{"compound": "bare Rh(111)", "system": "ordered monolayer of the carboxylic acid C12H22O2 (R-COOH → RCOO* + ½ H2, R = undec-10-enyl), 4.6 molecules per nm², 2 per cell", "method": "rev-vdW-DF2", "remark": "this kind of calculation missed its lab check; such tilts were far too large", "average inclination of the tails to the substrate normal [deg]": 39.5}
{"compound": "reaction CH3OH* → CH3* + OH* on Ru(0001) precovered with 1.3 dmbd per nm²", "system": "1.59 nm² cell, dmbd: 2,3-dimethylbutadiene", "method": "optB88-vdW//rev-vdW-DF2", "remark": "the same calculation in rev-vdW-DF2 missed its lab check on clean surfaces' barriers; only an estimate, as no saddle converged", "activation energy from the adsorbed reactant [eV]": 1.28, "reverse barrier height, Eb,rev, from products at infinite separation on the surface [eV]": 2.03, "saddle-point energy with respect to the gaseous reactant [eV]": 0.60}